Computed values

loss of H⁺ from [NiCl(H₂O)₅]⁺ to give [NiCl(OH)(H₂O)₄] in water / r2SCAN-D4/SMD//B3LYP-D4 with no outer waters and a literature proton hydration energy (remark: the same calculation in ωB97M-V/SMD missed its lab check; the method's mean absolute error on like measurements is 4.0 log units) / acid dissociation exponent at 25 °C 12.4